orthorhombic NbRhIrPt [Pmmm, no. 47] by r2SCAN meta-GGA => bare conduction-electron plasma energy Ep 4.94 eV, lowest principal unscreened plasma frequency 4.76 eV, first (lowest) plasmon energy 12.96 eV, solar absorptance αs (opaque) 38 %, T_lum (film thickness 10 nm) 8 %, width of the hyperbolic region 0.00 eV
tetragonal LiCeSbO [P4/nmm, no. 129] by r2SCAN meta-GGA => average Bader volume per Li atom 3.9 Å3, average Bader volume per Ce atom 18.8 Å3, average Bader volume per Sb atom 46.5 Å3, average Bader volume per O atom 12.5 Å3